Calculated properties

cubic TaRuPtCu [F-43m] was studied in r²SCAN, where its interband part of Im ε(ω) at a photon energy of 0.5 eV equals 49, its interband part of Im ε(ω) at a photon energy of 0.75 eV equals 43, its interband part of Im ε(ω) at a photon energy of 1 eV equals 42, its interband part of Im ε(ω) at a photon energy of 1.25 eV equals 39, its interband part of Im ε(ω) at a photon energy of 1.5 eV equals 41 and its interband part of Im ε(ω) at a photon energy of 2 eV equals 21.
hexagonal Hf2In [P6_3/mmc] was studied in r²SCAN, where its interband part of Im ε(ω) at a photon energy of 3 eV equals 17 and its interband part of Im ε(ω) at a photon energy of 5 eV equals 9.1.